Calculated properties

2H-MoS2, Se–H complex (Se_S–H_i), 2H polytype, at the measured lattice, charge +1, atom: S with 1 H at 1.37 Å and 3 Mo at 2.37 Å, 1.4 Å from the defect; r2SCAN; S Bader charge q (ground state) -0.51 e; change in S Bader charge relative to the perfect crystal 0.11 e
zinc-blende ZnS, H–H complex (H_i–H_i), charge 0, atom: S with 4 Zn at 2.32 to 2.37 Å, 2.8 Å from the defect; r2SCAN; S Bader charge q (ground state) -0.93 e; change in S Bader charge relative to the perfect crystal 0.01 e
bare Co(0001) surface, S atom (bonded to 2 H, and to 2 Co of the surface) of intact adsorbed H2S, coverage 1.19 per nm²; r²SCAN on r²SCAN+rVV10 geometries (remark: at best metastable, as a reacted form is lower); ground-state QTAIM charge of S -0.07 e; q_Bader(S) with the core hole (hole charge included) -0.29 e; increase in the adsorbate's Bader electron population with the core hole (an overestimate of the charge transfer) 0.80
pristine α-Al2O3(0001), S atom (bonded to O and Al of the surface) of adsorbed atomic S, coverage 0.73 per nm²; r²SCAN on r²SCAN+rVV10 geometries (remark: less sure, as electrons probably drifted into a level that the hole pulls down); q_Bader(S) with the core hole (hole charge included) 0.06 e; increase in the adsorbate's Bader electron population with the core hole (an overestimate of the charge transfer) 0.64
IrSi (space group Pnma), S trapped at a vacancy of Si, S next to 6 Ir and 2 Si; r2SCAN; net Bader charge of sulfur -0.36 e; QTAIM atomic basin volume of S 14.0 Å³
TaSi2 (space group P6222), interstitial S, most stable site, S takes a site of Si and pushes that atom out, S next to 3 Si and 4 Ta, host Si displaced off the lattice sites; r2SCAN; net Bader charge of sulfur -1.46 e; QTAIM atomic basin volume of S 15.9 Å³
Ta (space group No. 229), S at an interstitial site (S_i), most stable site, S next to 6 Ta; r2SCAN; net Bader charge of sulfur -1.64 e; QTAIM atomic basin volume of S 15.6 Å³